DFT results

Crystal; Symmetry; System; Method; Remark; low-temperature effective formation energy at exact stoichiometry [eV]
PtAl; No. 198; added Al atom, on a Pt site, having kicked out the Pt atom; RPBE + dilute-defect thermodynamics; "not checked against measurements; a host atom left its site as it relaxed; may not be converged with the cell's size"; 4.31